Calculated properties

DD-r2SCAN predicts that the Al-Sb pair (Al_Si–Sb_Si) in Si-I (in its lowest form at each charge) has a lowest principal value of the force dipole tensor at defect charge q = 0 (positive when it dilates the crystal) of 9.5 eV, a P_2 (q = 0), elastic dipole tensor eigenvalue with P_1 ≤ P_2 ≤ P_3 (positive for expansion) of 10.4 eV and an elastic dipole tensor, max. principal value (q = 0, > 0 for expansion) of 10.4 eV.
rev-vdW-DF2 with HSE06 band edges predicts that Zn-site Pt (Pt_Zn) in ordered Mg0.125Zn0.875Se [No. 216] (an ordered alloy, on the 4b site with 4 Se neighbours at a mean 2.47 Å, with the pure elements as reservoirs) (remark: not checked against measurements) has a midgap formation energy of 2.96 eV and a most stable charge state with the Fermi level at midgap of 0.00 e.
PBEsol at r2SCAN's lattice gives C on O's site next to Mg on Hf's site in HfO2 [Pca21] (charge +2, at a 3-fold site of O, C1 symmetry, local vibrational mode: the 3rd highest of 3) (remark: its lab check passed, but had no case like this; may lie within the host's longitudinal optical band) a harm. freq. of 780 cm⁻¹.
HSE06 hybrid DFT gives the Be-vacancy pair (Be_Ga–V_Ga) in β-Ga2O3 [No. 12] (charge -1, spin 1/2, on the Ga site with 4 O at a mean 1.84 Å and the Ga site with 6 O at a mean 2.00 Å, about C1 symmetry, nucleus: O with 1 O at 1.30 Å and 1 Ga at 1.97 Å, 1.3 Å from the atom with the most spin) (remark: this charge is never the stable one; the ground state is unsure) a PAW-sphere p spin population of the atom of 0.367 electrons.
r2SCAN+rVV10 predicts that the reaction La-O + NH3 → La-NH2 + H-O of one molecule with one La-O bond in a-La2O3 (at one 2.36 Å bond picked as typical, with the attacked La bonded to 6 O, and the leaving O to 4 La at angles of 100°, 120° and 133° to the bond, before the molecule comes) (remark: a learned potential made the glass) has a net charge on the attacked La by Bader partitioning of 2.06 e and a Bader charge q(O) of the leaving atom of -1.38 e.
r2SCAN-D4//rev-vdW-DF2 predicts that solid Cu(C5H2F7N2)2 (C5H2F7N2 has SMILES N=C(C(F)=C([NH-])C(F)(F)F)C(F)(F)F) (molecular crystal, space group P21/c, 4 formula units per primitive cell) (remark: the same calculation in rev-vdW-DF2 missed its lab check on differences between like compounds) has an enthalpy of sublimation at 298 K of 118.4 kJ/mol.
LAK with a full core hole on r2SCAN geometries predicts that an O atom (of a hydroxyl; neighbours Zn at 1.91 Å (which has 4 O), Zn at 1.95 Å (4 O), Zn at 2.07 Å (4 O); H at 1.017 Å; 1.02 Å from the defect) at interstitial H (charge +1; as a hydroxyl; nearest metals Zn at 2.2 Å, Zn at 2.4 Å, Zn at 2.5 Å, Ga at 2.7 Å and Zn at 2.9 Å) in non-crystalline Ga-Zn oxide of metal composition Ga:Zn = 2:1 (1 eV broadening, energy scale calibrated to ZnO's measured peak) (remark: not checked against measurements; a learned potential made the glass) has an O K-edge absorption cross section at the 1st of 2 peaks of 1.42 Mb and an O K-edge absorption cross section at the 2nd of 2 peaks of 0.46 Mb.
RPBE gives diffusion of the pair of substitutional Si and a vacancy on Ta sites along the Σ7 (21-30) twin boundary in WC-type TaN (remark: not checked against measurements) a diffusion barrier along [0001] of 3.49 eV and a diffusion barrier along [4-510] of 5.42 eV.
RPBE-D3//r2SCAN+rVV10 predicts that (H3Si)3N adsorbed on pristine GaN(10-10) (coverage 1.01 per nm², reacted: split into Si3NH7 (on N) and 2 × H (on Ga), 2 Si-H bonds opened) (remark: not checked against measurements; other products may be lower) has an adsorption energy with surface reaction, referenced to the gas-phase molecule (exothermic negative) of -4.65 eV.
r2SCAN+rVV10 gives one He atom in amorphous Hf2Si2O5N2 (at one cell's bottleneck, in a ring of 3 Hf, 2 Si, 2 N and 3 O atoms, centred 1.93 Å from the nearest atom of the undisturbed glass, closest contact He to O 2.08 Å) (remark: a learned potential made the glass) a distance covered in the barrier-crossing hop of 3.9 angstrom, a maximum displacement of any glass atom between the initial and final states of the hop of 0.1 angstrom, a single-hop migration barrier from the shallower site (coarser settings) of 0.68 eV and a barrier height of that single hop above the lower of its two minima, at coarser numerical settings of 0.71 eV.
r2SCAN with a full core hole gives an O atom (neighbours Ga at 1.81 Å (which has 4 O), Zn at 2.05 Å (4 O), In at 2.16 Å (6 O)) in amorphous indium gallium zinc oxide with an atomic ratio of In:Ga:Zn = 2:1:3 (defect-free, quenched sample 5, 1 eV broadening, energy scale calibrated to ZnO's measured peak) (remark: such values missed their lab check; a learned potential made the glass) an E_onset (O K-edge, σ = 0.25 Mb) of 531.72 eV, a center of mass of the O K-edge XAS spectrum between 528 and 548 eV of 538.38 eV, a position of the 1st of 2 absorption peaks at the O K edge of 534.1 eV and an O K-edge NEXAFS peak energy (2nd peak out of 2) of 535.8 eV.
r2SCAN meta-GGA predicts that vacancy-mediated La diffusion in Al1 Sc1 [No. 221] (on Sc's site, paired with a vacancy of Sc, rich limits set by the pure elements or spontaneous vacancies, ignoring other compounds) (remark: this method missed its lab check; the whole cell distorts, so it may depend on the cell's size; may not be converged with the cell's size; an upper bound; diffusion in real samples may be far faster) has an activation energy of diffusion with equilibrium vacancies, Sc-rich of 2.85 eV and an activation energy of diffusion with equilibrium vacancies, Al-rich of 1.87 eV.
r2SCAN ΔSCF on r2SCAN+rVV10 geometries gives a C atom (in C12H30N3Ti; bonded to 2 H, N and C; one of 6 alike) of the adsorbed product of the step O-H* + Ti(NEt2)4 → O-Ti(NEt2)3* + HNEt2 on hydroxylated anatase TiO2(001), with 4.7 terminal OH per nm² (coverage 0.78 per nm²) (remark: its lab check passed, but had no case like this; the real surface's full reconstruction is left out; the product may have lower forms) an E_B(C 1s) (adsorbate-free surface E_vac = 0, calibrated to one experimental line) of 290.65 eV.
r2SCAN meta-GGA gives vacancy-mediated Li diffusion in Os [No. 194] (on Os's site, paired with a vacancy of Os) (remark: this method missed its lab check on differences between solutes) an activation energy of diffusion with equilibrium vacancies of 5.84 eV and a diffusion activation energy at constant vacancy concentration of 2.57 eV.
rev-vdW-DF2//r2SCAN+rVV10 gives the etch step (*Ge)GeH2F → *GeH + GeHF(g) (GeHF leaving) on Ge(111):H (1 H per top Ge) (1.25 nm² cell) (remark: r2SCAN+rVV10 missed its lab check on barriers) a reaction barrier of 1.46 eV and an overall reaction barrier, taken as the greatest climb from any state to a later one on the energy profile including desorption of 1.52 eV.
rev-vdW-DF2 predicts that Cl elimination from adsorbed SiClF to adsorbed SiF on Si-terminated ZrSi2(021) (lattice axes c < a < b) (remark: not checked against measurements) has a reaction energy for separately adsorbed reactants and products of -0.76 eV.
ωB97M-V/SMD//B3LYP-D4 gives the third transition state in the aqueous cleavage of the Nb-N bond of NbO(OH)2-NHNbO(OH)2 (a cluster model of the oxidised surface of a nitride of Nb) by HF2⁻ (3 further explicit waters, etchant at 1 mol/L, a path on which the metal first binds the new group; at this point: Nb-N breaks) (remark: the vibrations don't confirm a saddle) a WBI(Nb–N_leaving) of 0.03, a central Nb atomic charge (IAO) of 1.89 e and a partial charge on the leaving nitrogen from intrinsic atomic orbital analysis of -0.90 e.
rev-vdW-DF2 predicts that atomic N adsorbed on Al/Co-terminated CoAl(110) precovered with 6.6 Al(CH3) per nm² (0.91 nm² cell) (remark: this method missed its lab check on clean surfaces) has a formation energy w.r.t. NH3(g) + H2(g) of 0.93 eV and a ΔΔE_ads vs. clean surface (positive = weaker binding) of 0.89 eV.
GGA-PBEsol gives a Ti interstitial (Ti_i) in zincblende GaAs (charge +1, 3 unpaired electrons) a Ti self-force constant (same in all directions) of 6.6 eV/Å².
HSE06 on r2SCAN geometries gives an In atom (bonded to 5 O; 3.90 Å from the defect) at interstitial H (charge -1; as H on metal; nearest metals In at 1.9 Å, In at 2.0 Å, In at 2.9 Å, In at 3.3 Å and In at 3.4 Å) in amorphous In2O3 (remark: such values missed their lab check, which had only other elements; a learned potential made the glass; the structure isn't a minimum in HSE06; usually not the lowest form at this charge; the sign means little, as η is near 1) a ¹¹⁵In quadrupolar coupling constant C_Q of -180 MHz.
optB86b-vdW on r2SCAN geometries predicts that Rh-site Hf (Hf_Rh) in Rh1 Si1 [No. 62] (rich limits set by the pure elements or spontaneous vacancies, ignoring other compounds) (remark: not checked against measurements; may not be converged with the cell's size) has a solution energy of Hf under Rh-rich conditions, relative to bulk Hf of 1.40 eV and a solution energy of Hf under Si-rich conditions, relative to bulk Hf of -0.17 eV.
transition-state theory with Eckart tunneling on ωB97M-V//ωB97X-D3(BJ) gives the gas-phase addition MoO2Cl2 + HCOOH → MoO(HCOO)(OH)Cl2 (remark: not checked against measurements; may be far slower at low pressure) a log10 of the reaction efficiency k/k_coll at 100 °C in the high-pressure limit of -8.0, a log10 of the reaction efficiency k/k_coll at 200 °C in the high-pressure limit of -7.6, a log10 of the reaction efficiency k/k_coll at 300 °C in the high-pressure limit of -7.2 and a log10 of the reaction efficiency k/k_coll at 400 °C in the high-pressure limit of -7.0.
HISS + transition-state theory with a kT/h prefactor predicts that an N vacancy near the interface of Si3N4 on the polar faces of Al0.25Ga0.75N (1.4 Å into the amorphous Si3N4 from interface 2, the N face, (000-1), of Al0.25Ga0.75N against Si3N4, total charge +1, reaction: the N vacancy + H2 → 2 H on its cations) (remark: one path at one site in one model; the bonds that change differ from those named; not checked against measurements) has a log10 k_r (s⁻¹, ZPE-corrected, T = 125 °C) of -3.5 and a log10 k_r (s⁻¹, ZPE-corrected, T = 400 °C) of 3.4.
r2SCAN+rVV10 predicts that the etch step HCl(g) → Cl (on 1 Zr) + H (on 1 O), with the surface's Zr-F, Zr-F and Zr-F formed, and F-Zr, Zr-F and Zr-F parted (HCl splitting its H-Cl bond, starting over Zr and O) on fluorinated monoclinic ZrO2(-111), with 18.0 F per nm² (1.33 nm² cell) (remark: the surface is metastable, as it has a lower form) has a ΔZPE for reactant adsorption of 0.05 eV and a ΔZPE of reaction, from isolated reactants to product of 0.14 eV.